DFT results

crystal & space group & functional & remark & result \\
\hline
ordered Cu₂GeSe₀.₅S₂.₅ & P1 & SevenNet-0+D3(BJ) (machine-learned potential) & - & Hill shear modulus 17.64 GPa; Hill Young's modulus E_H 49.19 GPa; highest zone-center phonon frequency of the computed cell 364.6 cm^-1; mixing energy relative to Cu₂GeSe₃ and Cu₂GeS₃ in the Cc structure 7.517 meV/atom; Poisson's ratio (Voigt–Reuss–Hill average) 0.394; v_L (polycrystal) 4.593 km s⁻¹ \\
chromium nickel molybdenum boride (Cr₇NiMo₈B₈) & Cm & PET-OMat-S (machine-learned potential) & - & Hill shear modulus 147.0 GPa; Hill Young's modulus E_H 373.2 GPa; highest zone-center phonon frequency of the computed cell 582.1 cm^-1; mixing energy relative to CrMoB and NiMoB in the P4/nbm structure 14.78 meV/atom; Poisson's ratio (Voigt–Reuss–Hill average) 0.269; v_L (polycrystal) 7.556 km s⁻¹ \\
Zr3TaW8 & P3m1 & EAM (force field) & - & Hill shear modulus 97.49 GPa; Hill Young's modulus E_H 255.3 GPa; highest zone-center phonon frequency of the computed cell 258.8 cm^-1; mixing energy relative to TaW₂ and ZrW₂ in the P63/mmc structure -13.20 meV/atom; Poisson's ratio (Voigt–Reuss–Hill average) 0.309; v_L (polycrystal) 4.927 km s⁻¹ \\
Ag₄Al intermetallic & I4/m & SevenNet-l3i5 (machine-learned potential) & - & Hill shear modulus 14.69 GPa; Hill Young's modulus E_H 41.83 GPa; stiffness matrix element C11 108.2 GPa; stiffness matrix element C12 81.75 GPa; stiffness matrix element C13 84.92 GPa; stiffness matrix element C33 101.1 GPa \\
Sc₄Au₂CuGa intermetallic & R-3m & PET-OMat-S (machine-learned potential) & - & Hill shear modulus 35.71 GPa; Hill Young's modulus E_H 94.89 GPa; stiffness matrix element C11 148.7 GPa; stiffness matrix element C12 69.76 GPa; stiffness matrix element C13 59.36 GPa; stiffness matrix element C33 156.1 GPa \\
ordered In₀.₂₅Al₀.₇₅As₀.₅Sb₀.₅ & Cm & PET-OMat-S (machine-learned potential) & - & Hill shear modulus 28.14 GPa; Hill Young's modulus E_H 71.46 GPa; Poisson's ratio (Voigt–Reuss–Hill average) 0.270; empirical Vickers hardness estimate 4.249 GPa; v_L (polycrystal) 4.536 km s⁻¹; aggregate shear-wave velocity V_S 2.547 km s⁻¹ \\
TiV2Si6 & C222 & SevenNet-l3i5 (machine-learned potential) & - & Hill shear modulus 64.38 GPa; Hill Young's modulus E_H 170.6 GPa; Poisson's ratio (Voigt–Reuss–Hill average) 0.325; v_L (polycrystal) 7.456 km s⁻¹; aggregate shear-wave velocity V_S 3.800 km s⁻¹; Debye temperature from elastic constants 536.8 K \\
EuHg3 & P63/mmc & PET-OMat-S (machine-learned potential) & not the ground state & Hill shear modulus 3.69 GPa; Hill Young's modulus E_H 10.68 GPa; stiffness matrix element C11 39.29 GPa; stiffness matrix element C12 36.59 GPa; stiffness matrix element C13 26.26 GPa; stiffness matrix element C33 47.31 GPa \\
TiRh5 & Cmmm & PET-OMAD-S (machine-learned potential) & - & Hill shear modulus 146.3 GPa; Hill Young's modulus E_H 367.0 GPa; Poisson's ratio (Voigt–Reuss–Hill average) 0.255; v_L (polycrystal) 6.239 km s⁻¹; aggregate shear-wave velocity V_S 3.580 km s⁻¹; Debye temperature from elastic constants 495.5 K \\
CoNi₃Cu₂Al₆ intermetallic & P4mm & PET-OMat-S (machine-learned potential) & - & Hill shear modulus 52.75 GPa; Hill Young's modulus E_H 141.1 GPa; stiffness matrix element C11 176.9 GPa; stiffness matrix element C12 127.2 GPa; stiffness matrix element C13 133.7 GPa; stiffness matrix element C33 158.5 GPa \\
ordered Rh₅Si₀.₅Ge₂.₅ & Pm & MACE-MPA-0 (machine-learned potential) & - & Hill shear modulus 70.02 GPa; Hill Young's modulus E_H 187.3 GPa; highest zone-center phonon frequency of the computed cell 320.0 cm^-1; mixing energy relative to Rh₅Si₃ and Rh₅Ge₃ in the Pbam structure 5.322 meV/atom; Poisson's ratio (Voigt–Reuss–Hill average) 0.338; v_L (polycrystal) 5.254 km s⁻¹ \\
NiAu₄Ag intermetallic & P4/mmm & MACE-MPA-0 (machine-learned potential) & - & Hill shear modulus 28.75 GPa; Hill Young's modulus E_H 80.09 GPa; stiffness matrix element C11 166.2 GPa; stiffness matrix element C12 97.47 GPa; stiffness matrix element C13 114.5 GPa; stiffness matrix element C33 138.9 GPa \\
ordered Hg₀.₂₅Zn₀.₇₅Se₀.₂₅Te₀.₇₅ & R3m & GGA-PBEsol & - & Hill shear modulus 20.43 GPa; Hill Young's modulus E_H 53.88 GPa; stiffness matrix element C11 78.79 GPa; stiffness matrix element C12 34.12 GPa; stiffness matrix element C13 31.89 GPa \\
ordered NbCu₂Al₀.₇₅Ga₀.₂₅ & I4/mmm & PET-OMAD-S (machine-learned potential) & - & Hill shear modulus 51.75 GPa; Hill Young's modulus E_H 138.4 GPa; highest zone-center phonon frequency of the computed cell 364.8 cm^-1; mixing energy relative to NbCu₂Al and NbCu₂Ga in the P4/mmm structure -0.036 meV/atom; Poisson's ratio (Voigt–Reuss–Hill average) 0.337; v_L (polycrystal) 5.181 km s⁻¹ \\
Y₅TeSe₅ & C2/m & SevenNet-0 (machine-learned potential) & - & Hill shear modulus 28.52 GPa; Hill Young's modulus E_H 74.52 GPa; Poisson's ratio (Voigt–Reuss–Hill average) 0.307; v_L (polycrystal) 4.351 km s⁻¹; aggregate shear-wave velocity V_S 2.298 km s⁻¹; Debye temperature from elastic constants 254.8 K \\
NiRu₂Cu₂Al₅ intermetallic & Cm & PET-OMat-S (machine-learned potential) & - & Hill shear modulus 57.20 GPa; Hill Young's modulus E_H 150.5 GPa; highest zone-center phonon frequency of the computed cell 373.4 cm^-1; Poisson's ratio (Voigt–Reuss–Hill average) 0.316; v_L (polycrystal) 5.917 km s⁻¹; aggregate shear-wave velocity V_S 3.072 km s⁻¹ \\